{"compound": "WC-type NbN", "space_group": "P-6m2", "method": "optB86b-vdW", "DOS near EF (about ±0.4 eV) [states/eV per atom]": 0.156}
{"compound": "Ti3Mo3C4N2", "space_group": "P4mm", "method": "DFT (r2SCAN)", "DOS near EF (about ±0.4 eV) [states/eV per atom]": 0.464}
{"compound": "orthorhombic In2Ge2Ga2Te3Se3", "space_group": "Amm2, orthorhombic", "method": "DFT (PBEsol)", "DOS near EF (about ±0.4 eV) [states/eV per atom]": 0.327, "highest Γ-point phonon frequency of the simulation cell [cm⁻¹]": 170.5}
{"compound": "cubic Ti3Pd", "space_group": "Pm-3n, cubic", "method": "SCAN+rVV10", "DOS near EF (about ±0.4 eV) [states/eV per atom]": 1.226}
{"compound": "cubic Pt4AlGa3Ge4", "space_group": "P-43m, cubic", "system": "+2% uniaxial strain along [001], other dimensions held", "method": "hybrid DFT (HSE06)", "DOS near EF (about ±0.4 eV) [states/eV per atom]": 0.261, "strain energy per atom [meV per atom]": 3.431, "stress along the uniaxial loading direction (positive for tension) [GPa]": 3.099}
{"compound": "Hf2ZrIr6Pt3", "space_group": "C2/m", "system": "-1.5% biaxial strain in the (001) plane", "method": "DFT (PBEsol)", "DOS near EF (about ±0.4 eV) [states/eV per atom]": 0.490, "strain energy per atom [meV per atom]": 14.60, "mean in-plane stress σ∥ (positive = tensile) [GPa]": -10.58}
{"compound": "rhombohedral RhMg", "space_group": "R-3m, rhombohedral", "method": "DFT (PBEsol)", "DOS near EF (about ±0.4 eV) [states/eV per atom]": 0.796, "GH [GPa]": 64.22, "VRH Young's modulus [GPa]": 165.3, "C11 [GPa]": 226.3, "C12 [GPa]": 88.02, "C13 [GPa]": 73.91}
{"compound": "hexagonal TiW2N3", "space_group": "P63mc, hexagonal", "system": "on the lattice of TiNb2N3", "method": "hybrid DFT (HSE06)", "DOS near EF (about ±0.4 eV) [states/eV per atom]": 0.408}
{"compound": "monoclinic ordered Sn1.5Ge0.5C", "space_group": "Cm, monoclinic", "method": "rev-vdW-DF2", "DOS near EF (about ±0.4 eV) [states/eV per atom]": 0.097}
{"compound": "monoclinic Ca4Ni3PtGa2", "space_group": "Cm, monoclinic", "method": "DFT (r2SCAN)", "DOS near EF (about ±0.4 eV) [states/eV per atom]": 0.501, "highest Γ-point phonon frequency of the simulation cell [cm⁻¹]": 245.9, "Ca2Ni2Ga–Ca2Pt2Ga mixing energy (Immm endmembers as reference) [meV per atom]": -7.273}
{"compound": "orthorhombic ordered Fe2Sb0.5As0.5", "space_group": "Imma, orthorhombic", "method": "r2SCAN+rVV10", "DOS near EF (about ±0.4 eV) [states/eV per atom]": 0.495, "degree of spin polarisation around EF [%]": -27.89, "max. atomic spin moment ms [Bohr magnetons]": 2.990}
{"compound": "monoclinic CoNiCu4", "space_group": "P2/m, monoclinic", "method": "HISS", "remark": "doubtful: the cell isn't fully relaxed", "DOS near EF (about ±0.4 eV) [states/eV per atom]": 0.239, "degree of spin polarisation around EF [%]": -8.19, "max. atomic spin moment ms [Bohr magnetons]": 1.974, "NiCu2–CoCu2 mixing energy (P-3m1 endmembers as reference) [meV per atom]": -117.6}
{"compound": "monoclinic La3Y2LuSb3Bi3", "space_group": "Cm, monoclinic", "method": "mBEEF", "DOS near EF (about ±0.4 eV) [states/eV per atom]": 0.138}
{"compound": "Ta10CoIr", "space_group": "C2/m", "method": "hybrid DFT (HSE06)", "DOS near EF (about ±0.4 eV) [states/eV per atom]": 0.567, "degree of spin polarisation around EF [%]": 6.02, "highest Γ-point phonon frequency of the simulation cell [cm⁻¹]": 212.9, "max. atomic spin moment ms [Bohr magnetons]": 1.825}
{"compound": "Ca2La4CoNi3", "space_group": "Cm", "method": "vdW-DF-cx", "DOS near EF (about ±0.4 eV) [states/eV per atom]": 0.963}
{"compound": "ScCoIr2B2", "space_group": "Cccm", "method": "LAK", "DOS near EF (about ±0.4 eV) [states/eV per atom]": 0.380}